| Crystal | Space group | Method | Result |
|---|---|---|---|
| Li3KO2 | C2/m | DFT (r2SCAN) | density 2.26 g/cm³; energy above competing phases 51 meV/atom; cohesive energy 3.60 eV/atom |
| Tc4LaSi2 | Cmmm | DFT (PBE) | density 8.05 g/cm³; energy above competing phases -73 meV/atom; cohesive energy 6.35 eV/atom; states at Fermi level 0.85 per eV per atom |
| Zn2Nd | Imma | DFT (r2SCAN) | density 7.22 g/cm³; energy above competing phases -45 meV/atom; states at Fermi level 0.81 per eV per atom |
| Ba4Ag3F11 | Immm | r²SCAN+rVV10 | density 5.97 g/cm³; cohesive energy 4.58 eV/atom |
| Pt2PdCs2S4 | Fmmm | r²SCAN+rVV10 | density 6.30 g/cm³; energy above competing phases -5 meV/atom; cohesive energy 4.28 eV/atom |
| PdHfMgLi | P4/nmm | DFT (r2SCAN) | density 6.95 g/cm³; energy above competing phases 12 meV/atom; cohesive energy 3.87 eV/atom; states at Fermi level 0.57 per eV per atom |
| L21 ZnNi2Ge | - | DFT (r2SCAN) | density 8.99 g/cm³; energy above competing phases 49 meV/atom; cohesive energy 3.87 eV/atom; states at Fermi level 0.44 per eV per atom |
| Th6Ac3C7 | P-3m1 | r²SCAN+rVV10 | density 9.79 g/cm³; energy above competing phases 36 meV/atom; cohesive energy 6.79 eV/atom; states at Fermi level 0.43 per eV per atom |